Computed values

- Si(111) surface with each outermost Si atom capped by one H atom, surface Si atom (bonded to 3 Si, and to F of the adsorbate; level with the adsorbate-free surface's top heavy atom; one of 2 alike) beside reacted ClF3 (split into ClF (with no bond to the surface) and 2 × F (on Si)), areal coverage of 0.87 per square nanometer: PBEsol ΔSCF on r2SCAN+rVV10 geometries (remark: other products may be lower) Si 2p3/2 binding energy (referenced to the vacuum level of the adsorbate-free surface, calibrated to one measured line) 105.07 eV, silicon 2p3/2 core-electron binding energy shift (ΔCEBE) from the same level in the substrate 0.95 eV
- α-cristobalite SiO$_{2}$(101) surface with 4.9 single silanol groups per nm², Si atom (in C3H8Si; bonded to 3 C, and to O of the surface) of the adsorbed product of the step O-SiMe3* + H → O-SiMe2(CH2)* + H2 (earlier: SiMe3(NMe2) binds at O-H and loses NMe2 as HNMe2), areal coverage of 0.61 per square nanometer: PBEsol ΔSCF on r2SCAN+rVV10 geometries (remark: its lab check passed, but had no case like this; the product may have lower forms) Si 2p3/2 binding energy (referenced to the vacuum level of the adsorbate-free surface, calibrated to one measured line) 106.61 eV, silicon 2p3/2 core-electron binding energy shift (ΔCEBE) from the same level in the substrate -1.79 eV
- pristine CoSi$_{2}$(111) terminated by a complete Si–Co–Si triple layer, surface Si atom (bonded to 3 Co and Si, and to O of the adsorbate; 0.1 Å above the adsorbate-free surface's top heavy atom) beside intact adsorbed Co(CO)3(NO), areal coverage of 0.91 per square nanometer: RPBE ΔSCF on r2SCAN+rVV10 geometries (remark: its lab check passed, but had no case like this; at best metastable, as a reacted form is lower) Si 2p3/2 core-level binding energy relative to E$_{F}$ (calibrated against one experimental peak) 99.53 eV, silicon 2p3/2 core-electron binding energy shift (ΔCEBE) from the same level in the substrate 0.04 eV
- pristine NiSi(010) in the Pnma setting with b as the smallest lattice parameter, surface Si atom (bonded to 5 Ni; level with the surface's top heavy atom; one of 4 alike): RPBE ΔSCF on r2SCAN+rVV10 geometries (remark: its lab check passed, but had no case like this; the thin slab distorts; the surface is metastable, as it has a lower form) Si 2p3/2 core-level binding energy relative to E$_{F}$ (calibrated against one experimental peak) 99.56 eV, silicon 2p3/2 core-electron binding energy shift (ΔCEBE) from the same level in the substrate -0.11 eV
- (100)-oriented Si$_{0.5}$Ge$_{0.5}$ in the 2×1 dimer reconstruction with one chemisorbed H at every dimer atom, surface Si atom (bonded to H, Si and Ge, and to F of the adsorbate; level with the adsorbate-free surface's top heavy atom) beside reacted NF3 (split into F2N (on Ge) and F (on Si)), areal coverage of 0.82 per square nanometer: HSE06 ΔSCF on r2SCAN+rVV10 geometries (remark: one random arrangement of the alloy; other products may be lower) Si 2p3/2 binding energy (referenced to the vacuum level of the adsorbate-free surface, calibrated to one measured line) 105.32 eV, silicon 2p3/2 core-electron binding energy shift (ΔCEBE) from the same level in the substrate 1.32 eV
- β-Si3N4(0001) with 6.0 F and 6.0 NH per nm²: PBEsol ΔSCF on r2SCAN+rVV10 geometries (remark: its lab check passed, but had no case like this) Si 2p3/2 core ionization energy at an interior site around 4 Å deep (from the vacuum level, calibrated to one experimental peak) 106.63 eV, N 1s core ionization energy at an interior site around 4 Å deep (from the vacuum level, calibrated to one experimental peak) 402.81 eV